Relaxed structures from a DFT study of the reaction WO2Cl2* + Si* → WO2Cl* + SiCl* on Si-terminated tetragonal WSi2(112) precovered with 12.9 O per nm²

They can include metastable forms and reference structures, such as a clean host or a free molecule. Learned potentials proposed many of the starting structures, and made any amorphous part.

A slab (O16Si60W24), relaxed in rev-vdW-DF2 with the first 48 atoms held:
100
Lattice="12.8777 0 0 -3.2607 9.6582 0 0 0 25" pbc="T T F"
Si 3.079 3.092 6
Si 9.518 3.092 6
Si -0.154 6.311 6
Si 6.285 6.311 6
Si 3.051 9.531 6
Si 9.49 9.531 6
Si 5.51 2.3 6.67
Si 11.949 2.3 6.67
Si 2.276 5.519 6.67
Si 8.715 5.519 6.67
Si -0.957 8.739 6.67
Si 5.482 8.739 6.67
W 1.479 1.485 7.322
W 7.918 1.485 7.322
W 4.685 4.705 7.322
W 11.124 4.705 7.322
W 1.451 7.924 7.322
W 7.89 7.924 7.322
Si 3.887 0.671 7.973
Si 10.326 0.671 7.973
Si 0.654 3.89 7.973
Si 7.093 3.89 7.973
Si 3.86 7.109 7.973
Si 10.299 7.109 7.973
Si 3.085 3.098 8.643
Si 9.524 3.098 8.643
Si -0.148 6.317 8.643
Si 6.29 6.317 8.643
Si 3.057 9.537 8.643
Si 9.496 9.537 8.643
W 5.493 2.283 9.294
W 11.932 2.283 9.294
W 2.26 5.503 9.294
W 8.699 5.503 9.294
W -0.973 8.722 9.294
W 5.465 8.722 9.294
Si 1.462 1.468 9.946
Si 7.901 1.468 9.946
Si 4.668 4.688 9.946
Si 11.107 4.688 9.946
Si 1.435 7.907 9.946
Si 7.874 7.907 9.946
Si 3.893 0.676 10.616
Si 10.332 0.676 10.616
Si 0.66 3.896 10.616
Si 7.099 3.896 10.616
Si 3.866 7.115 10.616
Si 10.304 7.115 10.616
W 3.055 3.072 11.23
W 9.527 3.082 11.206
W -0.155 6.33 11.203
W 3.079 9.541 11.172
W 9.494 9.561 11.334
W 6.235 6.275 11.425
Si 5.43 8.709 11.883
Si 5.491 2.27 11.997
Si 11.892 2.328 12.042
Si 8.758 5.431 11.978
Si -0.916 8.712 12.033
Si 2.177 5.483 12.079
Si 7.831 1.611 12.49
Si 11.198 4.791 12.526
Si 7.877 7.918 12.534
Si 1.523 8.072 12.526
Si 1.531 1.602 12.686
Si 4.577 4.603 12.655
W 3.946 0.717 13.131
W 10.402 0.655 13.211
W 7.167 3.896 13.166
W 10.25 7.145 13.177
W 3.78 7.231 13.215
W 0.546 3.926 13.254
O 8.401 0.877 13.929
Si 6.215 6.56 14.085
Si 9.211 9.208 14.082
O 2.409 1.245 14.366
Si 5.529 8.849 14.516
Si 9.05 5.538 14.566
Si 11.95 1.997 14.714
O 7.357 5.549 14.826
Si -0.864 7.446 14.792
O 5.633 0.777 14.972
O -0.086 3.367 15.038
Si 4.155 4.58 14.968
O 0.426 6.396 14.956
O 10.294 2.049 15.087
Si 6.201 2.458 15.093
Si 8.79 2.99 15.074
O 4.922 6.085 15.107
Si 2.094 6.54 15.055
Si 3.158 8.892 15.201
O 0.055 0.716 15.359
O 2.64 5.003 15.546
O 4.86 3.289 15.745
O 9.496 4.399 15.683
O -0.769 8.72 15.821
O 4.647 9.103 15.934
Si 2.051 0.711 16.037
O 7.566 2.429 16.091
O 2.265 7.834 16.121
